Calculated properties

Task: estimate the DFT (r2SCAN) result for trigonal Cr2K3LiO8 (No. 164) (remark: doubtful: it includes the strain energy of another functional's geometry).
Answer: formation energy -2.13 eV atom⁻¹

Q: What does SevenNet-l3i5 (machine-learned potential) give for monoclinic Ge2Si2Ti3Zr (No. 6)?
A: The formation energy is -0.72 eV atom⁻¹.

Q: What does SCAN give for monoclinic HMn2NaO5 (No. 8) (remark: not the ground state; doubtful: it includes the strain energy of another functional's geometry)?
A: The formation energy is -1.75 eV atom⁻¹.

Q: What does DFT (PBEsol) give for GeHf3O8 (Pmmm)?
A: The formation energy is -3.11 eV atom⁻¹.